Calculated properties

Crystal; Case; Method; Remark; Result
reaction SiH3CH3* → CH3* + SiH3* on Si-terminated IrSi(011) (axes b < a < c) precovered with 3.2 (Cp) per nm²; surface cell area 1.57 nm²; harmonic transition-state theory on r²SCAN+rVV10//rev-vdW-DF2; "the same calculation in rev-vdW-DF2 missed its lab check on clean surfaces' barriers; only an estimate, as no saddle converged"; "log10(k1/s⁻¹), forward step, T = 200 °C -6.5; log10(k1/s⁻¹), forward step, T = 300 °C -3.4; log10(k1/s⁻¹), forward step, T = 400 °C -1.3; common logarithm of the rate constant of the back reaction in s⁻¹ per site, at 300 °C and unit coverages -14.5; log10(reaction probability per collision from the gas) at 300 °C, site blocking by the layer ignored -16.1"
splitting of surface-bound Ta(HCl)(NH2) into surface-bound Ta(NH2) and HCl on the nitrogen-terminated (10-11) face of the epsilon phase of TaN; -; harmonic transition-state theory on optB88-vdW//rev-vdW-DF2; "the same calculation in rev-vdW-DF2 missed its lab check on barriers; freeing the products takes more than this barrier; the barrier may be far too high, as the path may not begin at the reactant's lowest pose; a reactant or product has no intact minimum; further bonds break past the saddle"; "log10(k1/s⁻¹), forward step, T = 200 °C 9.4; log10(k1/s⁻¹), forward step, T = 300 °C 9.8; log10(k1/s⁻¹), forward step, T = 400 °C 10.1"